Computed values

Mg2FeTeO6 (space group P1); r2SCAN+U and HSE06; largest longitudinal e 0.47 C/m²; largest longitudinal d 3.2 pC/N; largest shear d 5.4 pC/N; size of hydrostatic d 0.6 pC/N; largest longitudinal g 35.1 mV m/N; largest thickness coupling k2 0.9 %
Ba3In2As4 (space group C2/m); r2SCAN+rVV10; vibrational free energy (50 K) 19 meV/atom; vibrational free energy (100 K) 12 meV/atom; vibrational free energy (200 K) -17 meV/atom; vibrational free energy (298 K) -57 meV/atom; vibrational free energy (600 K) -225 meV/atom; vibrational free energy (1000 K) -508 meV/atom
KPF₆ (space group R-3, No. 148); r2SCAN; isochoric specific heat at 298 K 0.790 J/(g K)
AuSb₂S₂ (space group P2₁/m, No. 11); r2SCAN+SOC (remark: The undoped crystal's own electrons and holes change the coefficient by 10 μV/K or more up to 10²¹ per cm³ at 300 K, up to 10²¹ at 600 K and up to 10²¹ at 900 K, and the second set's often at heavier doping and lower temperature too. Those values hang on the overlap, and on giving electrons and holes the same relaxation time. r2SCAN can close a real gap. HSE06 gives these bands no gap); undoped Seebeck coefficient (best conducting, 300 K) -1 μV/K; undoped Seebeck coefficient (best conducting, 600 K) -2 μV/K; undoped Seebeck coefficient (best conducting, 900 K) -1 μV/K; undoped Seebeck coefficient (second, 300 K) 23 μV/K; undoped Seebeck coefficient (second, 600 K) 35 μV/K; undoped Seebeck coefficient (second, 900 K) 41 μV/K
CsYSe4 (space group P4/nbm), at 600 K; r2SCAN+rVV10; frequency below which heat is carried in 100 nm grains (50%) 41 cm-1; frequency below which heat is carried in 100 nm grains (90%) 102 cm-1
Cu₂SrBaSe₂F₂ (space group P4mm, No. 99); r2SCAN; powder d 5.29 pm/V; largest d with pump and harmonic polarised alike 6.23 pm/V; Miller ratio 0.061 pm/V
ZrMgN₂ (space group I4₁/amd, No. 141); HSE06+SOC; undoped Seebeck coefficient (a, 900 K) -490 μV/K; undoped Seebeck coefficient (c, 900 K) 339 μV/K
OsCl₄ (space group Cmmm, No. 65); r2SCAN+rVV10; rms displacement at 298 K (Os, a) 0.134 Å; rms displacement at 298 K (Os, b) 0.116 Å; rms displacement at 298 K (Os, c) 0.080 Å; rms displacement at 298 K (Cl, a) 0.158 Å; rms displacement at 298 K (Cl, b) 0.149 Å; rms displacement at 298 K (Cl, c) 0.120 Å
W3Mo (space group P4/mmm); r2SCAN; highest phonon frequency 271 cm-1; mean phonon frequency 173 cm-1; Debye temperature of the mean phonon frequency 332 K; widest phonon gap 0 cm-1; zero point energy 32.2 meV/atom; isochoric specific heat at 298 K 0.145 J/(g K)
normal spinel In₂MgS₄, p-type transport; r2SCAN+SOC; Seebeck coefficient at 900 K (doping 1e+18 per cm³) 860 μV/K; Seebeck coefficient at 900 K (doping 1e+19 per cm³) 662 μV/K; Seebeck coefficient at 900 K (doping 1e+20 per cm³) 463 μV/K; Seebeck coefficient at 900 K (doping 1e+21 per cm³) 264 μV/K
IrAsP (space group P2₁/c, No. 14), p-type transport; HSE06+SOC; Seebeck coefficient at 900 K (doping 1e+18 per cm³) 641 μV/K; Seebeck coefficient at 900 K (doping 1e+19 per cm³) 445 μV/K; Seebeck coefficient at 900 K (doping 1e+20 per cm³) 258 μV/K; Seebeck coefficient at 900 K (doping 1e+21 per cm³) 124 μV/K
AlMoB MAB phase; HSE06+SOC; undoped Seebeck coefficient with scattering by density of states (300 K) -10 μV/K; undoped Seebeck coefficient with scattering by density of states (600 K) -14 μV/K; undoped Seebeck coefficient with scattering by density of states (900 K) -16 μV/K
Ta₄Ag₂O₁₁ (space group R-3c, No. 167); r2SCAN (remark: without LO-TO splitting); highest zone-center phonon 883 cm-1
EuBi2O4I (space group P4/mmm), at 300 K; r2SCAN; cubic forces at classical thermal displacements percent of harmonic 16; four phonon percent of heat carrying phonons scattering 14; tunnelling percent of conductivity 3
BiLu₃O₃ (space group C2/m, No. 12), p-type transport; r2SCAN+SOC (remark: The undoped crystal's own electrons and holes change the coefficient by 10 μV/K or more up to 10¹⁸ per cm³ at 300 K, up to 10¹⁹ at 600 K and up to 10²⁰ at 900 K, and the second set's often at heavier doping and lower temperature too. Those values hang on the gap, and on giving electrons and holes the same relaxation time. r2SCAN usually makes a gap too narrow. HSE06 gives these bands a gap of 0.48 eV); highest power factor over relaxation time (300 K) 20 ×10¹⁰ W/(m K² s); highest power factor over relaxation time (600 K) 43 ×10¹⁰ W/(m K² s); highest power factor over relaxation time (900 K) 64 ×10¹⁰ W/(m K² s)
Pb5ZrTi4O15 (space group Cmm2); r2SCAN; mean phonon frequency (Pb) 75 cm-1; mean phonon frequency (Zr) 226 cm-1; mean phonon frequency (Ti) 322 cm-1; mean phonon frequency (O) 379 cm-1